HSE06 hybrid DFT run on Mg3CdZnS3Se2 (Cm, no. 8) finished: E_mix (ref. Cd4ZnS3Se2 and Mg4ZnS3Se2, both Cm) = 4.334 meV per atom
N12-SX run on CsBeBr3 (Cmc21), (010) surface, 14.2 Å film (remark: doubtful: the cells may differ in a second way, such as a distortion that only some of them made, so their differences needn't come from the stated change) finished: computed direct gap Eg,dir = 5.734 eV
r2SCAN meta-GGA run on InAlAs2 (Amm2, no. 38), S_As center (next to 1 As), 1/18 substitution (remark: doubtful: it includes the strain energy of another functional's geometry) finished: ΔE_sub = -0.11 eV
vdW-DF3-opt2 run on Sc2SbTe (P4/mmm, no. 123), Se_Te center, 1/8 substitution (remark: doubtful: it includes the strain energy of another functional's geometry) finished: ΔE_sub = -0.97 eV
rMS-RPBEl run on CaO4Cl2 (Ccce, no. 68), free-standing 2D crystal, 1L nanosheet finished: EA = 1.06 eV
r²SCAN+D3(BJ)-ATM run on Sc2Zn2O5 (P-3m1, no. 164), (10-10) facet, d_slab = 8.3 Å finished: computed direct gap Eg,dir = 2.578 eV
SevenNet-0 (machine-learned potential) run on Zr3C2O (C2/m, no. 12), F_O center, 1/6 substitution finished: ΔE_sub = 1.09 eV
PBEsol+DMFT run on VSn2 (I4/mcm, no. 140), (101) facet, d_slab = 4.1 Å finished: largest paramagnetic-state d-shell local moment at long times = 0.395 μ_B, maximum short-time (τ = 0) d-shell moment = 1.938 μ_B, quasiparticle mass enhancement = 1.304
HSE06 hybrid DFT run on TaIr (I41/amd, no. 141), (110) facet, d_slab = 9.6 Å finished: DOS near EF (about ±0.2 eV) = 0.481 states/eV per atom
TM run on Sr2Ag6In (P-3m1, no. 164), (11-20) facet, d_slab = 12.3 Å (remark: doubtful: it includes the strain energy of another functional's geometry) finished: surface energy γ = 0.99 J/m2
HSE06 hybrid DFT run on VPd2NiGe2 (P21/m, no. 11), (100) facet, d_slab = 6.2 Å (remark: doubtful: it includes the strain energy of another functional's geometry) finished: surface energy γ = 0.96 J/m2
r2SCAN meta-GGA run on Hf5S2Se6Te2 (P3m1) finished: DOS near EF (about ±0.4 eV) = 0.173 states/eV per atom
HSE06 hybrid DFT run on Hf2SnSb3 (P-4m2), neutral Sb vacancy (8-fold site), 24-atom cell, from the pure elements (remark: doubtful: it includes the strain energy of another functional's geometry) finished: formation enthalpy = 0.83 eV
DFT (PBEsol) run on marcasite-type ruthenium dinitride, Li_Ru center, 1/8 substitution finished: ΔE_sub = -0.50 eV
r2SCAN meta-GGA run on Ba, (0001) film, about 14 Å thick, with Sr for the outermost Ba finished: work function = 2.46 eV
r²SCAN+D4 run on NaO (P63/mmc), (11-20) surface, 7.4 Å film finished: computed Eg = 2.26 eV